Crystal & Symmetry & System & Theory & Remark & Result \\
\hline
Cu$_{2}$SiS$_{2}$Se & No. 44 & - & GGA-PBEsol & without LO-TO splitting & highest zone-center phonon frequency 532 cm-1 \\
BaAg2InSe4 & I-42m & neutral Se vacancy, 32-atom cell, from the pure elements & mBEEF & doubtful: it includes the strain energy of another functional's geometry & formation energy 0.89 eV \\
CuInSn & No. 129 & - & GGA-PBEsol & - & volume 21.0 Å³/atom \\
ScPt$_{7}$ & No. 225 & neutral O in an interstitial position (O$_\text{i}$), in the platinum-rich limit, using a cell of 32 atoms & HSE & doubtful: it includes the strain energy of another functional's geometry & formation energy 0.94 eV \\
Ti$_{2}$VNb$_{2}$Cr$_{2}$ & No. 12 & - & mBEEF & - & density of states within about 0.4 eV of the Fermi level 1.304 states/eV per atom \\
ordered Cd$_{0.375}$Hg$_{0.625}$Se & No. 6 & In dopant on a Cd site (In$_\text{Cd}$) (site 1 of 3), site fraction 1/6 & r²SCAN & - & substitution energy 0.39 eV \\
Ti$_{5}$Si & No. 155 & neutral Si vacancy (V$_\text{Si}$), in the titanium-rich limit, using a cell of 24 atoms & GGA-PBEsol & - & formation energy 2.43 eV \\
rhombohedral perovskite potassium niobium oxide & - & H dopant on an O site (H$_\text{O}$), site fraction 1/21 & r²SCAN+D3(BJ)-ATM & - & substitution energy 4.17 eV \\